## Mo4Mn2Al3C3 (C2/c, monoclinic)
r2SCAN meta-GGA results
saturation magnetisation μ_0M_s: 0.40 T
spin polarization ratio at the Fermi level: -5 %

## CaLaInSn (Pmmm)
r2SCAN meta-GGA results
tin electric field gradient (Vzz): -17.0 ×10²¹ V/m²
Sn quadrupolar asymmetry parameter ηQ: 0.63

## Cs2NpBr6 (Fm-3m, cubic)
r²SCAN+rVV10 results
shear modulus: 7.6 GPa
modulus of elasticity in tension: 19.5 GPa
Poisson's ratio: 0.28
mass density: 4.94 g/cc
bulk modulus B: 15.0 GPa
AU: 0.44

## Ti5Ru4In (P4/mmm, tetragonal)
r2SCAN meta-GGA results
real part ε1 of the complex permittivity for 633 nm light: 18
imaginary part of the dielectric function at 633 nm: 34

## Rb5TaTl2As4 (Pnma)
r²SCAN+rVV10 results
mean atomic volume: 34.0 Å3/atom

## CoRuSn4 (I422)
r2SCAN meta-GGA results
net magnetic moment μ: 0.00 μB/atom

## Cs2LiHSe (Amm2)
r²SCAN+rVV10 results
electron density-of-states effective mass: 1.9 m_e
electron effective density of states (Nc) at 300 K: 6.7e+19 cm⁻³
gap to the next-higher conduction band: 1.20 eV
hole eff. mass: 3.3 m_e
valence-band density-of-states effective mass: 5.7 m_e
Nv at 300 K: 3.4e+20 cm⁻³

## RuGe2 (C2/m, monoclinic)
r2SCAN meta-GGA results
Ge–Ge nearest-neighbor distance: 2.41 Å
shortest Ru–Ge bond length: 2.49 Å

## Ba3YPd2O9 (P63/mmc)
r2SCAN meta-GGA results
mean atomic volume: 14.7 Å3/atom

## Cs3ScTa2O8 (P-3m1, trigonal)
r²SCAN + spin-orbit coupling results
spin-orbit-induced spin splitting in the valence band: 0.00 meV
valence-band spin-splitting constant: 0.00 eV Å
magnitude of the conduction-band spin splitting: 0.00 meV
CB spin-splitting coefficient α: 0.00 eV Å

## PuS2Br2 (C2/m, monoclinic)
r²SCAN+rVV10 results
DOS-weighted average of E − E_VBM over occupied Br 4p states: -2.28 eV

## AgAuZn2 (P4/mmm, tetragonal)
r2SCAN meta-GGA results
DOS at the Fermi level: 0.23 per eV per atom

## Na3Li3HgCl8 (R-3m, rhombohedral)
r2SCAN meta-GGA results
computed smallest valence-to-conduction band separation at the same k-point: 3.06 eV
computed electronic band gap Eg with SOC included: 3.02 eV

## Na2HgF6 (Pnnm, orthorhombic)
r2SCAN meta-GGA results
net magnetic moment μ: 0.22 μB/atom

## La2C2Te (C2/c, monoclinic)
r2SCAN meta-GGA results
lanthanum electric field gradient (Vzz): -10.8 ×10²¹ V/m²
La quadrupolar asymmetry parameter ηQ: 0.30
magnitude of the La quadrupole coupling constant: 53.8 MHz
frequency of the uppermost La NQR line: 11.4 MHz
carbon electric field gradient (Vzz): -5.32 ×10²¹ V/m²
C quadrupolar asymmetry parameter ηQ: 0.13

## Sc3ZrIr4 (R-3m, rhombohedral)
r2SCAN meta-GGA results
ħω_p (intraband, unscreened): 5.05 eV
lowest principal unscreened plasma frequency: 5.00 eV
lowest plasmon frequency: 12.83 eV
−ε1/ε2 at 633 nm: 0.44
solar absorptance at zero transmittance: 42 %
fraction of daylight transmitted by a 10-nm-thick film: 40 %